Simulation summary

- Hf5TiZr2O2 [I4/mmm, tetragonal]: LAK (remark: doubtful: it includes the strain energy of another functional's geometry) excess enthalpy over a mechanical mixture of Pm-3m Hf3ZrO and Pm-3m Ti3ZrO 10.71 meV/atom